Simulation summary

rVV10 run on TaTe2 in R3m, sheet, 3 layers finished: cleavage energy Ecl = 0.51 J/m2
rev-vdW-DF2 run on NaH2I in P2_1/m, atomically thin sheet, 3 layers thick finished: cleavage energy Ecl = 0.08 J/m2
r²SCAN+rVV10 run on GeSb2Te4 in Pbam, atomically thin sheet, 1 ML finished: cleavage energy Ecl = 0.37 J/m2
rVV10 run on Zr3S2Se4 in C2/m, sheet, 1 layer finished: cleavage energy Ecl = 0.38 J/m2
rVV10 run on NbNi2Te2Se in P2_1/m, atomically thin sheet, 1 ML finished: cleavage energy Ecl = 0.46 J/m2
rVV10 run on Bi2Se2Te in R3m, atomically thin sheet, 2 layers thick finished: cleavage energy Ecl = 0.45 J/m2
SevenNet-l3i5+D3(BJ) (machine-learned potential) run on InGeS3 in P-31m, atomically thin sheet, 2 layers thick finished: cleavage energy Ecl = 0.33 J/m2
PET-OMat-S+D3(BJ) (machine-learned potential) run on GeSSe in P2_1/c, atomically thin sheet, 2 layers thick finished: cleavage energy Ecl = 0.29 J/m2